First-principles data

a-Al2O3 (7.2 OH/nm²), reaction O-H* + ZnEt2 → O-ZnEt* + C2H6 (ZnEt2 = diethylzinc) at a full inhibitor layer of (dimethylamino)trimethylsilane (bound by SiMe3(NMe2) + H* → SiC3H9* + C2H7N; 2.7 per nm²), 1.11 nm² surface unit cell, gas-phase pressure of 10 Pa by transition-state theory on r²SCAN+rVV10 (remark: not checked against measurements; one patch of a glass that a learned potential made; the slab has a lower form; with estimated vibrations) => Ea(from adsorbed state, 250 °C) in the Arrhenius rate law 0.58 eV, log10 of the prefactor of the reaction from the adsorbed state in s⁻¹ at 250 °C 12.1, decadic logarithm of the rate coefficient in s⁻¹ for reaction out of the adsorbed state at 250 °C 6.5, log10(k_rev/s⁻¹) at 250 °C -2.6, log10 of the reaction probability per surface collision at 250 °C -4.4
a-HfO2 (6.7 OH/nm²), reaction O-H* + Y(MeCp)3 → O-Y(MeCp)2* + MeCpH (Y(MeCp)3 = tris(methylcyclopentadienyl)yttrium), 1.19 nm² surface unit cell, gas-phase pressure of 10 Pa by transition-state theory on HSE06-D3(BJ)//r²SCAN+rVV10 (remark: r2SCAN+rVV10 missed its lab check on sticking probabilities; a lower path may exist; crowded by its periodic images; one patch of a glass that a learned potential made) => Ea(from adsorbed state, 250 °C) in the Arrhenius rate law 0.52 eV, decadic logarithm of the rate coefficient in s⁻¹ for reaction out of the adsorbed state at 250 °C 7.6
Si0.5Ge0.5(100)(2×1) at 1 ML H coverage (one H on each dimer atom), reaction Ge-H* + Ru(tmm)(CO)3 → Ge-Ru(CO)3(tmm·H)* (Ru(tmm)(CO)3 = tricarbonyl(trimethylenemethane)ruthenium), 1.22 nm² surface unit cell, gas-phase pressure of 10 Pa by transition-state theory on r²SCAN+rVV10 (remark: this method missed its lab check on sticking probabilities; a higher saddle may lie on the way; an unconfirmed saddle; from a constrained structure, not a true saddle; one random arrangement of the alloy) => Ea(from adsorbed state, 250 °C) in the Arrhenius rate law 1.50 eV, log10 of the prefactor of the reaction from the adsorbed state in s⁻¹ at 250 °C 13.4, decadic logarithm of the rate coefficient in s⁻¹ for reaction out of the adsorbed state at 250 °C -1.1, log10(k_rev/s⁻¹) at 250 °C -5.8, log10 of the reaction probability per surface collision at 250 °C -14.9
amorphous WO3 with 4.1 OH per nm² (a model of tungsten's native oxide), carrying the product of Ru(PhEt)(Et-chd) → Ru(PhEt)* + Et-chd, reaction Ru(PhEt)* + H2 → Ru(H2)* + PhEt, 1.46 nm² surface unit cell, gas-phase pressure of 10 Pa by transition-state theory on r²SCAN+rVV10 (remark: not checked against measurements; a lower path may exist; a spin crossing wasn't calculated; one patch of a glass that a learned potential made; the precursor's own reaction is doubtful; the products lie above the transition state; the saddle covers only an earlier part of the step) => Ea(from adsorbed state, 250 °C) in the Arrhenius rate law 0.55 eV, log10 of the prefactor of the reaction from the adsorbed state in s⁻¹ at 250 °C 12.5, decadic logarithm of the rate coefficient in s⁻¹ for reaction out of the adsorbed state at 250 °C 7.2, log10 of the reaction probability per surface collision at 250 °C -18.0
hydroxylated monoclinic ZrO2(-111), with 4.5 bridging OH per nm², carrying the product of O-H* + Ru(cymene)(chd) → O-Ru(cymene)(chd·H)*, reaction Ru(cymene)(chd·H)* + H2 → RuH(cymene)(chd·H)* + H* (with that H on an atom that held the fragment), 1.33 nm² surface unit cell, gas-phase pressure of 10 Pa by transition-state theory on optB88-vdW//r²SCAN+rVV10 (remark: not checked against measurements; a lower path may exist; with estimated vibrations) => Ea(from adsorbed state, 250 °C) in the Arrhenius rate law 0.77 eV, decadic logarithm of the rate coefficient in s⁻¹ for reaction out of the adsorbed state at 250 °C 5.2, log10(k_rev/s⁻¹) at 250 °C 7.7, log10 of the forward rate per site in s⁻¹ at 250 °C, ignoring the reverse reaction -3.6
clean copper (111) surface, reaction [C6H6N]* + AlCl3 → Cl* + [C6H6N]AlCl2 at a full inhibitor layer of aniline (bound by aniline → C6H6N* + ½ H2; 5.4 per nm²), less one molecule per cell,, 1.48 nm² surface unit cell, gas-phase pressure of 10 Pa by transition-state theory on r²SCAN+rVV10 (remark: not checked against measurements; a lower path may exist; with estimated vibrations) => Ea(from adsorbed state, 250 °C) in the Arrhenius rate law 1.09 eV, log10 of the prefactor of the reaction from the adsorbed state in s⁻¹ at 250 °C 13.1, decadic logarithm of the rate coefficient in s⁻¹ for reaction out of the adsorbed state at 250 °C 2.6, log10 of the reaction probability per surface collision at 250 °C -5.0
clean tungsten (110) surface, reaction CHO2* + H2O → HCOOH + OH* at a full inhibitor layer of HCOOH (bound by HCOOH → CHO2* + ½ H2; 7.4 per nm²), 1.48 nm² surface unit cell, gas-phase pressure of 10 Pa by transition-state theory on optB88-vdW//r²SCAN+rVV10 (remark: r2SCAN+rVV10 missed its lab check on layers' densities and losses) => Ea(from adsorbed state, 250 °C) in the Arrhenius rate law 0.68 eV, decadic logarithm of the rate coefficient in s⁻¹ for reaction out of the adsorbed state at 250 °C 5.9, log10(k_rev/s⁻¹) at 250 °C 11.7, kB T² d ln k_des/dT for the gaseous product at 250 °C 1.13 eV, log10 of the rate coefficient for desorption of the gaseous product in s⁻¹ at 250 °C 7.2, log10 of the reaction probability per surface collision at 250 °C -9.7
amorphous MoO3 with 4.1 OH per nm² (a model of molybdenum's native oxide), carrying the product of Mo(MeCp)(CO)2(NO) → Mo(MeCp)(CO)(NO)* + CO, reaction Mo(MeCp)(CO)(NO)* + H2 → MoH(CO)(NO)* + MeCpH, 1.46 nm² cell, gas at 10 Pa by transition-state theory on HSE06-D3(BJ)//r²SCAN+rVV10 (remark: not checked against measurements; a higher saddle may lie on the way; a lower path may exist; a spin crossing wasn't calculated; its electronic state is in doubt; one patch of a glass that a learned potential made; the precursor's own reaction is doubtful) => Ea(from adsorbed state, 250 °C) in the Arrhenius rate law 1.53 eV, decadic logarithm of the rate coefficient in s⁻¹ for reaction out of the adsorbed state at 250 °C -3.2, log10(k_rev/s⁻¹) at 250 °C 1.9, log10 of the reaction probability per surface collision at 250 °C -16.1
pristine TiN(100), reaction [CH3O3S]* + Mo(CO)6 → [CH3O3S]Mo(CO)5* + CO at a full inhibitor layer of methanesulfonic acid (bound by MeSO3H → CH3SO3* + ½ H2; 5.6 per nm²), less one molecule per cell,, 1.78 nm² surface unit cell, gas-phase pressure of 10 Pa by transition-state theory on r²SCAN+rVV10 (remark: not checked against measurements; with estimated vibrations) => Ea(from adsorbed state, 250 °C) in the Arrhenius rate law 1.38 eV, log10 of the prefactor of the reaction from the adsorbed state in s⁻¹ at 250 °C 10.6, decadic logarithm of the rate coefficient in s⁻¹ for reaction out of the adsorbed state at 250 °C -2.7, log10(k_rev/s⁻¹) at 250 °C 3.9, kB T² d ln k_des/dT for the gaseous product at 250 °C 0.93 eV, log10(ν_des / s⁻¹) of the gaseous product at 250 °C 17.4
Cu2O(100) with 5.6 bridging OH per nm² (a model of copper's native oxide), carrying the product of O-H* + Ru(EtCp)(dmpd) → O-Ru(EtCp)* + Hdmpd, reaction Ru(EtCp)* + H2 → RuH* + EtCpH, 1.43 nm² surface unit cell, gas-phase pressure of 10 Pa by transition-state theory on optB88-vdW//r²SCAN+rVV10 (remark: not checked against measurements; a spin crossing wasn't calculated; the precursor's own reaction is doubtful) => Ea(from adsorbed state, 250 °C) in the Arrhenius rate law 1.12 eV, decadic logarithm of the rate coefficient in s⁻¹ for reaction out of the adsorbed state at 250 °C -0.4, log10(k_rev/s⁻¹) at 250 °C 4.2, log10 of the forward rate per site in s⁻¹ at 250 °C, ignoring the reverse reaction -8.0
bare tetragonal W2N(001), of the β-Mo2N type, reaction Ru(EtCp)2 → C14H17Ru* + H* (by C-H scission, on the surface's metal atoms; Ru(EtCp)2 = bis(ethylcyclopentadienyl)ruthenium) at a full inhibitor layer of (dimethylamino)trimethylsilane (bound by SiMe3(NMe2) → SiC5H14N* + ½ H2; 2.0 per nm²), 1.46 nm² cell, gas at 10 Pa by transition-state theory on rev-vdW-DF2//r²SCAN+rVV10 (remark: not checked against measurements; its electronic state is in doubt; the slab has a lower form; the top may be a constrained point on the way into the layer; with estimated vibrations) => Ea(from adsorbed state, 250 °C) in the Arrhenius rate law 1.39 eV, decadic logarithm of the rate coefficient in s⁻¹ for reaction out of the adsorbed state at 250 °C -1.6, log10(k_rev/s⁻¹) at 250 °C 9.2, log10 of the reaction probability per surface collision at 250 °C -12.2
Si(100) (2×1) reconstructed surface with every dimer atom capped by one H, reaction Si-H* + MoO2Cl2 → Si-(MoO2Cl2·H)*, 1.18 nm² surface unit cell, gas-phase pressure of 10 Pa by transition-state theory on HSE06-D3(BJ)//r²SCAN+rVV10 (remark: r2SCAN+rVV10 missed its lab check on sticking probabilities; a lower, reacted state exists; with estimated vibrations) => Ea(from adsorbed state, 250 °C) in the Arrhenius rate law 0.69 eV, decadic logarithm of the rate coefficient in s⁻¹ for reaction out of the adsorbed state at 250 °C 5.4, log10(k_rev/s⁻¹) at 250 °C 4.4, log10 of the forward rate per site in s⁻¹ at 250 °C, ignoring the reverse reaction -1.8
a-SiO2 (4.1 OH/nm²), reaction O-H* + Ni(dmap)2 → O-Ni(dmap)* + Hdmap (Ni(dmap)2 = bis(1-dimethylamino-2-propoxo)nickel), 1.45 nm² surface unit cell, gas-phase pressure of 10 Pa by transition-state theory on r²SCAN+rVV10 (remark: this method missed its lab check on sticking probabilities; a spin crossing wasn't calculated; a structure isn't fully relaxed; an unconfirmed saddle; its electronic state is in doubt; one patch of a glass that a learned potential made; the path was followed in a higher electronic state; the slab has a lower form; with estimated vibrations) => Ea(from adsorbed state, 250 °C) in the Arrhenius rate law 0.51 eV, log10 of the prefactor of the reaction from the adsorbed state in s⁻¹ at 250 °C 9.9, decadic logarithm of the rate coefficient in s⁻¹ for reaction out of the adsorbed state at 250 °C 5.0, log10(k_rev/s⁻¹) at 250 °C 5.9, log10 of the reaction probability per surface collision at 250 °C 0.0
clean molybdenum (110) surface, reaction Al(iBu)3 → C12H26Al* + H* (by C-H scission; Al(iBu)3 = triisobutylaluminium) at a full inhibitor layer of butanethiol (bound by BuSH → C4H9S* + ½ H2; 5.9 per nm²), 1.54 nm² surface unit cell, gas-phase pressure of 10 Pa by transition-state theory on rev-vdW-DF2//r²SCAN+rVV10 (remark: not checked against measurements; from a constrained structure, not a true saddle; the inhibitors move aside, over an unknown barrier; with estimated vibrations) => Ea(from adsorbed state, 250 °C) in the Arrhenius rate law 3.46 eV, decadic logarithm of the rate coefficient in s⁻¹ for reaction out of the adsorbed state at 250 °C -21.4, log10 of the reaction probability per surface collision at 250 °C -36.0
clean platinum (111) surface, reaction HfCl4 → HfCl3* + Cl* at a full inhibitor layer of pyridine (bound by pyridine → C5H4N* + ½ H2; 4.2 per nm²), less one molecule per cell,, 1.67 nm² surface unit cell, gas-phase pressure of 10 Pa by transition-state theory on rev-vdW-DF2//r²SCAN+rVV10 (remark: not checked against measurements; from a constrained structure, not a true saddle; the inhibitors move aside, over an unknown barrier; the top may be a constrained point on the way into the layer; with estimated vibrations) => Ea(from adsorbed state, 250 °C) in the Arrhenius rate law 0.45 eV, decadic logarithm of the rate coefficient in s⁻¹ for reaction out of the adsorbed state at 250 °C 9.1, log10(k_rev/s⁻¹) at 250 °C 5.4, log10 of the forward rate per site in s⁻¹ at 250 °C, ignoring the reverse reaction 2.1
bare C54-TiSi2(001), reaction C5H7O2* + H2 → Hacac + H* at a full inhibitor layer of acetylacetone (enol) (bound by Hacac → C5H7O2* + H*; 2.6 per nm²), 1.57 nm² cell, gas at 10 Pa by transition-state theory on optB88-vdW//r²SCAN+rVV10 (remark: r2SCAN+rVV10 missed its lab check on layers' densities and losses; from a constrained structure, not a true saddle; the slab has a lower form; with estimated vibrations) => Ea(from adsorbed state, 250 °C) in the Arrhenius rate law 1.02 eV, decadic logarithm of the rate coefficient in s⁻¹ for reaction out of the adsorbed state at 250 °C 1.0, log10 of the reaction probability per surface collision at 250 °C -23.8
clean cobalt (0001) surface, reaction [C2H5O]* + HfCl4 → Cl* + [C2H5O]HfCl3 at a full inhibitor layer of ethanol (bound by EtOH → C2H5O* + ½ H2; 5.4 per nm²), less one molecule per cell,, 1.47 nm² surface unit cell, gas-phase pressure of 10 Pa by transition-state theory on rev-vdW-DF2//r²SCAN+rVV10 (remark: not checked against measurements; from a constrained structure, not a true saddle; the reference layer relaxed to a lower form; the top may be a constrained point on the way into the layer; with estimated vibrations) => Ea(from adsorbed state, 250 °C) in the Arrhenius rate law 0.39 eV, decadic logarithm of the rate coefficient in s⁻¹ for reaction out of the adsorbed state at 250 °C 8.7, log10 of the reaction probability per surface collision at 250 °C -6.0
a-InGaZnO4 (6.9 OH/nm²), reaction Ru(dmbd)(CO)3 → Ru(dmbd)(CO)2* + CO (Ru(dmbd)(CO)3 = tricarbonyl(2,3-dimethylbutadiene)ruthenium), 1.16 nm² surface unit cell, gas-phase pressure of 10 Pa by transition-state theory on r²SCAN+rVV10 (remark: this method missed its lab check on sticking probabilities; one patch of a glass that a learned potential made; the slab has a lower form) => Ea(from adsorbed state, 250 °C) in the Arrhenius rate law 1.46 eV, log10 of the prefactor of the reaction from the adsorbed state in s⁻¹ at 250 °C 12.6, decadic logarithm of the rate coefficient in s⁻¹ for reaction out of the adsorbed state at 250 °C -1.4, log10(k_rev/s⁻¹) at 250 °C 7.4, log10 of the reaction probability per surface collision at 250 °C -11.6
clean Ge(100)-p(2×2) with buckled dimers, reaction Ge2H6 → GeH2(GeH3)* + H*, 1.28 nm² surface unit cell, gas-phase pressure of 10 Pa by transition-state theory on r²SCAN+rVV10 (remark: this method missed its lab check on sticking probabilities; a lower path may exist) => Ea(from adsorbed state, 250 °C) in the Arrhenius rate law 0.37 eV, log10 of the prefactor of the reaction from the adsorbed state in s⁻¹ at 250 °C 11.8, decadic logarithm of the rate coefficient in s⁻¹ for reaction out of the adsorbed state at 250 °C 8.2, log10(k_rev/s⁻¹) at 250 °C -2.1, log10 of the forward rate per site in s⁻¹ at 250 °C, ignoring the reverse reaction 1.6
hydroxylated (0001) surface of hexagonal La2O3 with 10.0 OH groups per nm², reaction MoCl5 → MoCl4* + Cl*, 1.20 nm² surface unit cell, gas-phase pressure of 10 Pa by transition-state theory on r²SCAN+rVV10 (remark: this method missed its lab check on sticking probabilities; a higher saddle may lie on the way; a lower path may exist; includes a rearrangement of the surface; other bonds change too; the slab has a lower form; the surface has many forms, and lower ones may exist) => Ea(from adsorbed state, 250 °C) in the Arrhenius rate law 0.33 eV, decadic logarithm of the rate coefficient in s⁻¹ for reaction out of the adsorbed state at 250 °C 10.1, log10 of the forward rate per site in s⁻¹ at 250 °C, ignoring the reverse reaction 4.1
OH-terminated disordered RuO2 layer on Ru(0001) at 3.8 OH/nm², modelling native ruthenium oxide, reaction Ru(EtCp)2 → C14H17Ru* + H* (by C-H scission; Ru(EtCp)2 = bis(ethylcyclopentadienyl)ruthenium) at a full inhibitor layer of butanethiol (bound by BuSH + OH* → C4H9S* + H2O; 3.8 per nm²), less one molecule per cell,, 1.57 nm² surface unit cell, gas-phase pressure of 10 Pa by transition-state theory on rev-vdW-DF2//r²SCAN+rVV10 (remark: not checked against measurements; an unconfirmed saddle; its electronic state is in doubt; one patch of a glass that a learned potential made; the reference layer relaxed to a lower form; with estimated vibrations) => Ea(from adsorbed state, 250 °C) in the Arrhenius rate law 2.09 eV, decadic logarithm of the rate coefficient in s⁻¹ for reaction out of the adsorbed state at 250 °C -6.5, log10 of the forward rate per site in s⁻¹ at 250 °C, ignoring the reverse reaction -13.9
a-Ta2O5 (4.7 OH/nm²), reaction O-H* + Ru(cymene)(chd) → O-Ru(cymene)(chd·H)* (Ru(cymene)(chd) = (1,3-cyclohexadiene)(p-cymene)ruthenium), 1.27 nm² surface unit cell, gas-phase pressure of 10 Pa by transition-state theory on HSE06-D3(BJ)//r²SCAN+rVV10 (remark: r2SCAN+rVV10 missed its lab check on sticking probabilities; a lower path may exist; one patch of a glass that a learned potential made; the slab has a lower form) => Ea(from adsorbed state, 250 °C) in the Arrhenius rate law 0.93 eV, decadic logarithm of the rate coefficient in s⁻¹ for reaction out of the adsorbed state at 250 °C 3.1, log10 of the forward rate per site in s⁻¹ at 250 °C, ignoring the reverse reaction 2.9
amorphous Si3N4 with 4.3 NH2 and 4.3 NH per nm², reaction N-H* + Hf(NMe2)4 → N-Hf(NMe2)3* + HNMe2 (Hf(NMe2)4 = tetrakis(dimethylamido)hafnium) at a full inhibitor layer of phenol (bound by phenol → C6H5O* + H*; 1.7 per nm²), 1.16 nm² cell, gas at 10 Pa by transition-state theory on HSE06-D3(BJ)//r²SCAN+rVV10 (remark: not checked against measurements; its edge-sharing tetrahedra may be unusually reactive; one patch of a glass that a learned potential made; the slab has a lower form; with estimated vibrations) => Ea(from adsorbed state, 250 °C) in the Arrhenius rate law 0.81 eV, decadic logarithm of the rate coefficient in s⁻¹ for reaction out of the adsorbed state at 250 °C 2.7, log10(k_rev/s⁻¹) at 250 °C 10.8, log10 of the reaction probability per surface collision at 250 °C -5.5
4H-SiC(0001), with one OH on each top Si atom, reaction O-H* + HfCp(NMe2)3 → O-Hf(C5H5)(NMe2)2* + HNMe2 (HfCp(NMe2)3 = (cyclopentadienyl)tris(dimethylamido)hafnium), 0.98 nm² cell, gas at 10 Pa by transition-state theory on rev-vdW-DF2//r²SCAN+rVV10 (remark: this method missed its lab check on sticking probabilities; a higher saddle may lie on the way; on the hexagonally stacked one of this polytype's two terraces) => Ea(from adsorbed state, 250 °C) in the Arrhenius rate law 0.14 eV, decadic logarithm of the rate coefficient in s⁻¹ for reaction out of the adsorbed state at 250 °C 10.2, log10 of the reaction probability per surface collision at 250 °C -3.9